{"formula": "amorphous In-Ga-Zn oxide (In:Ga:Zn = 1:1:2)", "case": "Zn atom (bonded to 3 O; to 4 O without the defect; 1.65 Å from the defect) at an O vacancy (charge 0; the missing O was bonded to 2 In and 2 Zn; nearest metals Zn at 1.7 Å, In at 1.8 Å, In at 2.5 Å, Zn at 2.6 Å and Zn at 3.5 Å)", "xc": "r2SCAN", "remark": "not checked against measurements; a learned potential made the glass; with the core hole its sign may differ", "Zn 1s binding energy shift in the initial-state approximation, relative to the Zn mean in the pristine film [eV]": 0.63, "initial-state chemical shift of the Zn 1s XPS binding energy from the same atom's defect-free value [eV]": 0.38}
{"formula": "bare TiN(100)", "case": "MoCl5 adsorbed on a full inhibitor layer of bis(dimethylamino)dimethylsilane (bound by SiMe2(NMe2)2 → SiC4H12N* + C2H6N*; 1.1 per nm²), less one molecule per cell,, 1.78 nm² cell", "xc": "r2SCAN+rVV10", "shortest Cl–Ti distance between the molecule and the surface (Cl in the molecule, Ti in the surface) [Å]": 2.44, "z(Mo, precursor) − z(top heavy atom, undisturbed layer) [Å]": -0.6, "net QTAIM (Bader) charge of the adsorbed species [e]": -1.58}
{"formula": "gas-phase dissociation ZnH(OiPr) → ZnH + OiPr", "xc": "CCSD(T)//ωB97X-D3(BJ)", "remark": "not checked against measurements", "bond dissociation energy at 0 K [eV]": 4.06}
{"formula": "4H-silicon carbide", "case": "point defect B(C), 4H polytype, charge +1, spin 1, on the quasi-cubic site of C, about Cs symmetry, nucleus: B with 4 Si at 1.93 to 2.01 Å, part of the defect and with the most spin", "xc": "r2SCAN on HSE06 geometries", "remark": "the ground state is unsure", "¹¹B quadrupolar coupling constant CQ [MHz]": -1.61, "net unpaired spin inside the atomic Voronoi polyhedron [electrons]": 0.496}
{"formula": "a-InGaZnO4 model prepared by cooling at 270 K/ps", "case": "O atom (bonded to 3 In and 1 Ga at 2.11 to 2.17 Å), defect-free, quenched sample 4", "xc": "LAK on r2SCAN geometries", "remark": "such values missed their lab check; a learned potential made the glass", "¹⁷O quadrupolar coupling constant C_Q [MHz]": -1.28}
{"formula": "dangling bond on an N atom bonded to two Si, near Si3N4/polar-Al0.25Ga0.75N interfaces", "case": "2.4 Å into the amorphous Si3N4 from interface 2, the N face, (000-1), of Al0.25Ga0.75N against Si3N4, total charge 0, reaction: N• + H2 → N-H + H", "xc": "LC-ωPBE + transition-state theory with a kT/h prefactor", "remark": "one path at one site in one model; the released atom ends up bonded, not free; not checked against measurements", "log10(kf/s⁻¹) with zero-point energy correction at 125 °C": 1.6, "log10(kf/s⁻¹) with zero-point energy correction at 400 °C": 6.5}
{"formula": "an isolated pair of neutral He and Rb atoms", "case": "lowest electronic state found, relative to the separate atoms", "xc": "scalar-relativistic MP2", "remark": "not checked against measurements", "potential energy of interaction with the atoms 0.3 Å apart [eV]": 657.3, "potential energy of interaction with the atoms 0.35 Å apart [eV]": 475.1, "potential energy of interaction with the atoms 0.4 Å apart [eV]": 354.3, "potential energy of interaction with the atoms 0.45 Å apart [eV]": 267.8, "potential energy of interaction with the atoms 0.5 Å apart [eV]": 204.1, "potential energy of interaction with the atoms 0.6 Å apart [eV]": 122.1}
{"formula": "clean (001) surface of silicon with 2×1 periodicity", "case": "reaction BH3(g) → BH2* + H* (dissociative adsorption) at facing atoms of two dimer rows (bare Si and bare Si), 2.36 nm² cell", "xc": "r2SCAN+rVV10", "d(B–Si) at the TS (bond formed) [Å]": 2.10, "d(H–Si) at the TS (bond formed) [Å]": 1.68, "R(B-H) in the transition-state geometry, bond broken [Å]": 1.66, "lower bound on the imaginary vibrational wavenumber of the transition state [cm^-1]": 359}